monoclinic Ti3MoCo2SiGe2 in Pm, No. 6 by BEEF-vdW (remark: doubtful: the cell and its end members may not have kept one structure) → ΔH_mix relative to Ti3MoCo2Si3 (Amm2) and Ti3MoCo2Ge3 (Amm2) 11.69 meV per atom
monoclinic Ti3MoCo2Si2Ge in Pm, No. 6 by SevenNet-0 (machine-learned potential) (remark: doubtful: the cell and its end members may not have kept one structure) → ΔH_mix relative to Ti3MoCo2Si3 (Amm2) and Ti3MoCo2Ge3 (Amm2) -8.416 meV per atom